We ran PBE on GaAlN2 [Cm] and found that its volume is 11.2 Å³ per atom.
We ran PBEsol on In3AlN4 [Pm] (+2% axial strain in the [100] direction) and found that its volume is 14.2 Å³ per atom.